Task: estimate the ωB97X-D3(BJ) result for the gas-phase conversion of SiH(CH3)3 to SiHCl(CH3)2 via protonolysis by HCl with release of CH4.
Answer: new Si–Cl bond length in the first product 2.07 Å, Mayer bond order of the new Si-Cl bond in the first product 1.10, first product's Hirshfeld charge on silicon 0.37 e, d(H–C) of the new bond in the second product 1.10 Å and H–C Mayer bond order in the second product (new bond) 1.00

Q: What does HSE06 hybrid DFT give for C on O's site next to F on O's site in monoclinic HfO2 (P21/c) (charge 0, spin 1/2, on the O site with 4 Hf at a mean 2.20 Å and the O site with 3 Hf at a mean 2.08 Å, about C1 symmetry, nucleus: Hf with 5 O at 2.07 to 2.17 Å, 1 F at 2.21 Å and 1 C at 2.23 Å, 2.23 Å from the atom with the most spin) (remark: this charge is never the stable one)?
A: The local spin population from Voronoi analysis is 0.066 electrons, the PAW-sphere s spin population of the atom is 0.003 electrons, the net p-electron spin within the atom's projector augmented-wave sphere is 0.007 electrons and the d contribution to the site's PAW-sphere spin magnetisation is 0.056 electrons.

Q: What does r2SCAN meta-GGA give for a Si–vacancy defect pair (Si_In–Vac_In) in bixbyite indium(III) oxide (in its lowest form at each charge) (remark: not checked against measurements)?
A: The lowest eigenvalue of the elastic dipole tensor in charge state -2, with the Fermi level at the VBM (positive for lattice expansion) is -10.5 eV, the elastic dipole P_mid (intermediate eigenvalue, positive for outward expansion of the crystal), charge -2, EF = VBM is 0.0 eV and the elastic dipole tensor, max. principal value (q = -2, EF at VBM, > 0 for expansion) is 10.8 eV.

Q: What does DFT-LDA give for wurtzite-structure Al0.67Sc0.33N with 12.5% of its cation sites occupied by Lu (stress-free, one quasi-random Al26Sc16Lu6N48 cell) (remark: the same calculation in r2SCAN+rVV10 missed its lab check)?
A: The in-plane optical dielectric constant (perpendicular to c) is 5.73 and the ε∞ parallel to c is 6.08.